Compound & Case & Functional & Remark & Result \\
\hline
La$_2$O$_3$(0001) (hexagonal phase, clean surface) & C atom (bonded to 3 H and N; one of 6 alike) of intact adsorbed HfCp(NMe2)3, adsorbed at a surface density of 0.83 × 10¹⁴ per cm² & r2SCAN ΔSCF on r2SCAN+rVV10 geometries & not checked against measurements; a little less sure, as it converged slowly & core-level C 1s binding-energy shift (relative to C bonded to 3 H and N in gaseous HfCp(NMe2)3) -0.60 eV; final-state (screening) part of the C 1s shift (relative to C bonded to 3 H and N in gaseous HfCp(NMe2)3) -1.04 eV \\
α-cristobalite SiO$_2$(101) surface with 4.9 single silanol groups per nm² & C atom (in C9H22O4V; bonded to 3 H and C; one of 6 alike) of the adsorbed product of the step O-H* + VO(OiPr)3 → O-V(OH)(OiPr)3*, adsorbed at a surface density of 0.61 × 10¹⁴ per cm² & PBEsol ΔSCF on r2SCAN+rVV10 geometries & not checked against measurements; the product may have lower forms & core-level C 1s binding-energy shift (relative to C bonded to 3 H and C in gaseous VO(OiPr)3) 0.00 eV \\